DFT results

MgZnSn2O6 in Cm by MACE-MPA-0 (machine-learned potential) => atomic volume 12.8 Å^3/atom
Ni2MnTl in Fm-3m by GGA-PBEsol => DOS near EF (about ±0.2 eV) 0.707 states/eV per atom, average band velocity magnitude at EF 4.534 10⁵ m/s, spin polarization around the Fermi energy -32.97 %, maximum atom-resolved spin moment 3.531 μ_B